First-principles data

At the r²SCAN+rVV10 level, the reaction MoO2Cl2 → MoO2Cl* + Cl* at a full inhibitor layer of butanethiol (bound by BuSH + F* → C4H9S* + HF; 4.2 per nm²), less one molecule per cell, on amorphous HfO2 bearing 6.7 fluorine atoms per square nanometer (1.19 nm² cell) (remark: not checked against measurements; one patch of a glass that a learned potential made; other bonds change too; the slab has a lower form) shows a reaction energy to the adsorbed products, relative to the separated reactants of -0.99 eV.

At the transition-state theory on r²SCAN+rVV10 level, the reaction Mo(cht)(CO)3 → C10H7MoO3* + H* (by C-H scission, on the surface's metal atoms; Mo(cht)(CO)3 = tricarbonyl(cycloheptatriene)molybdenum) at a full inhibitor layer of 3-hexyne (bound by hexyne → C6H9* + ½ H2; 2.8 per nm²) on bare TiN(100) (1.78 nm² cell, gas at 10 Pa) (remark: not checked against measurements; a product has no bond to the surface, and might desorb; with estimated vibrations) shows a log10 of the site-normalised net rate (s⁻¹) at 150 °C, parallel reactions not considered of -25.1, a log10 of the site-normalised net rate (s⁻¹) at 250 °C, parallel reactions not considered of -20.9 and a log10 of the site-normalised net rate (s⁻¹) at 350 °C, parallel reactions not considered of -18.1.

According to transition-state theory on rev-vdW-DF2//r²SCAN+rVV10, the reaction [C4H9S]* + MoO2Cl2 → Cl* + [C4H9S]MoO2Cl at a full inhibitor layer of butanethiol (bound by BuSH → C4H9S* + ½ H2; 6.1 per nm²), less one molecule per cell, on clean Cu(111) (1.48 nm² cell, gas at 10 Pa) (remark: not checked against measurements; from a constrained structure, not a true saddle; the top may be a constrained point on the way into the layer; with estimated vibrations) has an Arrhenius activation energy referenced to the adsorbed state at 400 °C of 0.50 eV and a log10 of the forward rate constant from the adsorbed state (s⁻¹) at 400 °C of 9.5.

At the transition-state theory on rev-vdW-DF2//r²SCAN+rVV10 level, the reaction MoO2(acac)2 → MoO2(acac)* + acac* (MoO2(acac)2 = bis(acetylacetonato)dioxomolybdenum) on amorphous WO3 with 4.1 OH per nm² (a model of tungsten's native oxide) (1.46 nm² cell, gas at 10 Pa) (remark: this method missed its lab check on sticking probabilities; a higher saddle may lie on the way; an approximate top, which may be no true saddle; one patch of a glass that a learned potential made; the product can fall back, so it assumes a further step that takes 1 s; with estimated vibrations) shows a log10 of the site-normalised net rate (s⁻¹) at 150 °C, parallel reactions not considered of 0.4, a log10 of the site-normalised net rate (s⁻¹) at 250 °C, parallel reactions not considered of -1.7, a log10 of the site-normalised net rate (s⁻¹) at 350 °C, parallel reactions not considered of -4.3 and a log10 of the site-normalised net rate (s⁻¹) at 450 °C, parallel reactions not considered of -6.1.

According to transition-state theory on HSE06-D3(BJ)//r²SCAN+rVV10, the reaction MoH(C5H5)2* + H2 → MoH2(C5H5)2* + H* (with that H on an atom that held the fragment, and then MoC10H12 leaves to the gas) on amorphous SiO2 at 4.1 OH·nm⁻² bearing the O-MoH(C5H5)2* species left when Cp2MoH2 reacts with O-H* and gives off H2 (1.45 nm² cell, gas at 10 Pa) (remark: not checked against measurements; an approximate top, which may be no true saddle; an upper limit; one patch of a glass that a learned potential made; the precursor's own reaction is doubtful; the slab has a lower form) has a log10 of the site-normalised net rate (s⁻¹) at 150 °C, parallel reactions not considered of -10.0, a log10 of the site-normalised net rate (s⁻¹) at 250 °C, parallel reactions not considered of -7.4, a log10 of the site-normalised net rate (s⁻¹) at 350 °C, parallel reactions not considered of -5.7 and a log10 of the site-normalised net rate (s⁻¹) at 450 °C, parallel reactions not considered of -4.4.

According to transition-state theory on rev-vdW-DF2//r²SCAN+rVV10, the reaction Ru(tmm)(CO)3 → Ru(tmm)(CO)2* + CO* (Ru(tmm)(CO)3 = tricarbonyl(trimethylenemethane)ruthenium) at a full inhibitor layer of phenylphosphonic acid (bound by PhPO3H2 → PC6H6O3* + ½ H2; 1.9 per nm²), less one molecule per cell, on clean Ru(0001) (1.57 nm² cell, gas at 10 Pa) (remark: not checked against measurements; from a constrained structure, not a true saddle; no saddle was found; with estimated vibrations) has a log10(r_fwd / s⁻¹) per site at 250 °C, reverse reaction neglected of 4.2.

According to transition-state theory on r²SCAN+rVV10, tetrakis(dimethylamido)hafnium adsorbed on a full inhibitor layer of pinacolborane (bound by HBpin → BC6H12O2* + ½ H2; 2.7 per nm²), less one molecule per cell, on clean W(110) (1.48 nm² cell) (remark: not checked against measurements; with estimated vibrations) has an activation energy of non-dissociative desorption at 250 °C (Arrhenius) of 1.06 eV, a log10 of the prefactor of molecular desorption in s⁻¹ at 250 °C of 19.1, a log10 of the first-order rate constant for molecular desorption in s⁻¹ at 150 °C of 6.5, a log10 of the first-order rate constant for molecular desorption in s⁻¹ at 250 °C of 8.9 and a log10 of the first-order rate constant for molecular desorption in s⁻¹ at 350 °C of 10.5.